Calculated properties

- tetragonal PtTl2 (space group I4/mcm): isotropic Eliashberg theory in r²SCAN Tc (isotropic Migdal–Eliashberg) 2.2 K; vs lab value: superconducting temperature 1.58 K (C16)
- trigonal Li5Pd4 (space group P-3m1): isotropic Eliashberg theory in PBEsol Tc (isotropic Migdal–Eliashberg) 0.0 K
- rhombohedral Li2CuAl (space group R-3m): isotropic Eliashberg theory in PBEsol Tc (isotropic Migdal–Eliashberg) 0.0 K
- Ca4Rh3H12 (space group Im-3m): isotropic Eliashberg theory in r²SCAN Tc (isotropic Migdal–Eliashberg) 0.0 K
- orthorhombic CaTi3Bi4 (space group Fmmm): isotropic Eliashberg theory in r²SCAN Tc (isotropic Migdal–Eliashberg) 0.0 K
- Pd2AgH2 (space group I4/mmm): isotropic Eliashberg theory in r²SCAN Tc (isotropic Migdal–Eliashberg) 32.3 K
- cubic Pb3InTe4 (space group Pm-3m): isotropic Eliashberg theory in PBEsol Tc (isotropic Migdal–Eliashberg) 6.2 K
- LuHfAu4 (space group P4/mmm): isotropic Eliashberg theory in PBEsol Tc (isotropic Migdal–Eliashberg) 0.0 K
- tetragonal Hf2Ni (space group I4/mcm): isotropic Eliashberg theory in PBEsol Tc (isotropic Migdal–Eliashberg) 1.6 K; vs lab value: superconducting temperature 0.87 K (C16)
- Y2Rh3Si (space group R-3m): isotropic Eliashberg theory in PBEsol Tc (isotropic Migdal–Eliashberg) 0.6 K
- hexagonal BaPd5 (space group P6/mmm): isotropic Eliashberg theory in PBEsol Tc (isotropic Migdal–Eliashberg) 0.0 K
- tetragonal Lu2Hf2TaAg3 (space group P4/mmm): isotropic Eliashberg theory in PBEsol Tc (isotropic Migdal–Eliashberg) 1.8 K
- rhombohedral CaLa3H2 (space group R-3m): isotropic Eliashberg theory in PBEsol Tc (isotropic Migdal–Eliashberg) 5.3 K
- cubic LiPdBe2 (space group Fm-3m): isotropic Eliashberg theory in PBEsol Tc (isotropic Migdal–Eliashberg) 3.5 K
- cubic La3Ge (space group Pm-3m): isotropic Eliashberg theory in PBEsol Tc (isotropic Migdal–Eliashberg) 10.3 K
- tetragonal Y2Zr2TcH6 (space group I4/mmm): isotropic Eliashberg theory in r²SCAN Tc (isotropic Migdal–Eliashberg) 0.0 K